Simulation summary

We ran PBEsol on rhombohedral S₈Sn₃Ti (space group R-3m, #166) (+3% [11-20] uniaxial strain) and found that its cell volume per atom is 22.5 Å^3/atom.
We ran PBE on trigonal NbP₂Ta (space group P3m1, #156) and found that its cell volume per atom is 16.3 Å^3/atom.